Simulation summary

Within HSE06 with spin-orbit coupling where it matters, averaged at 300 K, over all directions, In6S7 [P21/m, #11] is found to have a direction-averaged hole mass from HSE06 of 0.50 m₀.